r2SCAN with a full core hole gives an O atom (neighbours In at 2.17 Å (which has 5 O), In at 2.20 Å (5 O), In at 2.29 Å (5 O), In at 2.45 Å (5 O); 2.4 Å from the defect) at an O vacancy (charge +2; the missing O was bonded to 3 In; nearest metals In at 2.5 Å, In at 2.6 Å, In at 2.6 Å, In at 3.4 Å and In at 3.4 Å) in a-InZnO (In:Zn = 5:1) (remark: such values missed their lab check; a learned potential made the glass) an O K-edge XANES onset shift (same atom, with defect minus without) of 0.06 eV and an O K-edge absorption centroid shift relative to the same atom without the defect of -0.22 eV.

r2SCAN with half a core hole gives an O atom (of a hydroxyl; neighbours Zn at 1.88 Å (which has 4 O), In at 2.13 Å (5 O); H at 1.016 Å; 1.02 Å from the defect) at interstitial H (charge +1; as a hydroxyl; nearest metals Zn at 2.3 Å, In at 2.7 Å, Zn at 2.8 Å, In at 2.9 Å and Zn at 3.0 Å) in a-InZnO (In:Zn = 1:2) (remark: such values missed their lab check; a learned potential made the glass; includes a lasting rearrangement of the glass) an O K-edge XANES onset shift (same atom, with defect minus without) of 1.13 eV and an O K-edge absorption centroid shift relative to the same atom without the defect of 1.11 eV.

r2SCAN with a full core hole predicts that an O atom (neighbours Ga at 1.87 Å (which has 4 O), Ga at 1.90 Å (3 O), Zn at 2.05 Å (4 O); 2.06 Å from the defect) at an O vacancy (charge 0; the missing O was bonded to 2 Ga and 1 Zn; nearest metals Ga at 1.4 Å, Zn at 1.9 Å, Ga at 2.0 Å, Ga at 3.3 Å and Ga at 3.4 Å) in amorphous Ga-Zn oxide (Ga:Zn = 1:1) (remark: such values missed their lab check; a learned potential made the glass) has an O K-edge XANES onset shift (same atom, with defect minus without) of -0.66 eV and an O K-edge absorption centroid shift relative to the same atom without the defect of -0.37 eV.

r2SCAN with a full core hole predicts that the O atom (of those within 4 Å) whose 1s level changes most at an O vacancy (charge 0) in amorphous InGaZnO4 quenched at 3 K/ps (remark: such values missed their lab check; a learned potential made the glass; some sites may ionize in a larger cell; some sites include a lasting rearrangement of the glass) has a shift in the O K-edge absorption threshold from that of the same atom with no defect, average of the 5 sites with bonds to 1 indium and 2 gallium atoms of -0.32 eV, an O K-edge NEXAFS onset shift from the defect-free reference at the same atom, averaged over 6 sites with 1 In, 1 Ga and 1 Zn nearest neighbors of -0.43 eV, a first-moment (centroid) shift ΔE of the O K-edge absorption versus the same atom in the defect-free host, mean for 31 sites of -0.04 eV, a minimum signed shift among 31 sites of the O K-edge NEXAFS centroid from that of the same atom in the defect-free cell of -0.39 eV and a shift of the intensity-weighted mean energy of the oxygen K-edge absorption from the same atom's defect-free value, maximum over 31 sites of 0.39 eV.

LAK with a full core hole on r2SCAN geometries predicts that an O atom (neighbours Ga at 1.89 Å (which has 4 O), Ga at 1.93 Å (4 O), Ga at 2.07 Å (4 O); 3.15 Å from the defect) at an O vacancy (charge +2; the missing O was bonded to 2 Ga and 2 Zn; nearest metals Ga at 2.2 Å, Ga at 2.4 Å, Zn at 2.5 Å, Zn at 2.8 Å and Ga at 3.4 Å) in a-GaZnO (Ga:Zn = 5:1) (remark: such values missed their lab check; a learned potential made the glass) has an O K-edge XANES onset shift (same atom, with defect minus without) of -0.06 eV and an O K-edge absorption centroid shift relative to the same atom without the defect of 0.13 eV.

r2SCAN with a full core hole predicts that an O atom (of a hydroxyl; neighbours Ga at 2.05 Å (which has 5 O), In at 2.20 Å (6 O), In at 2.47 Å (5 O); H at 1.000 Å; 1.0 Å from the defect) at interstitial H (charge +1; as a hydroxyl; nearest metals Ga at 2.4 Å, In at 2.6 Å, In at 2.7 Å, In at 2.9 Å and In at 3.1 Å) in a-InGaO (In:Ga = 3:1) (remark: such values missed their lab check; a learned potential made the glass) has an O K-edge XANES onset shift (same atom, with defect minus without) of 1.57 eV and an O K-edge absorption centroid shift relative to the same atom without the defect of 0.71 eV.

r2SCAN with half a core hole gives an O atom (neighbours Zn at 2.02 Å (which has 4 O), Zn at 2.02 Å (4 O), In at 2.08 Å (5 O), In at 2.10 Å (5 O); 2.67 Å from the defect) at an O vacancy (charge +2; the missing O was bonded to 4 In; nearest metals In at 2.0 Å, In at 2.3 Å, In at 2.4 Å, In at 2.4 Å and Ga at 3.3 Å) in amorphous In-Ga-Zn oxide (In:Ga:Zn = 3:1:2) (remark: such values missed their lab check; a learned potential made the glass; includes a lasting rearrangement of the glass) an O K-edge XANES onset shift (same atom, with defect minus without) of -1.53 eV and an O K-edge absorption centroid shift relative to the same atom without the defect of 0.06 eV.

LAK with a full core hole on r2SCAN geometries gives an O atom (neighbours Zn at 1.89 Å (which has 3 O), Zn at 1.94 Å (4 O), Zn at 1.98 Å (4 O), Zn at 2.00 Å (4 O); 3.04 Å from the defect) at an O vacancy (charge +2; the missing O was bonded to 1 In and 3 Zn; nearest metals Zn at 2.4 Å, Zn at 2.5 Å, Zn at 2.7 Å, Zn at 3.1 Å and In at 3.1 Å) in a-InZnO (In:Zn = 1:5) (remark: such values missed their lab check; a learned potential made the glass; includes a lasting rearrangement of the glass) an O K-edge XANES onset shift (same atom, with defect minus without) of -0.15 eV and an O K-edge absorption centroid shift relative to the same atom without the defect of 0.18 eV.